At the optB88-vdW level, Nb2Sn3Pb [Fdd2] (remark: doubtful: it includes the strain energy of another functional's geometry) shows an energy of mixing from NbSn2 and NbPb2 in the Fddd structure of 7.791 meV/atom.